First-principles data

HSE06 + transition-state theory with r2SCAN prefactors predicts that a-InGaZnO4:H_i (average of all samples) (remark: a learned potential made the glass; the activation energy is too high, to judge by measurements) has an activation energy of the defect's diffusivity (charge +1, 100 to 400 °C) of 1.30 eV.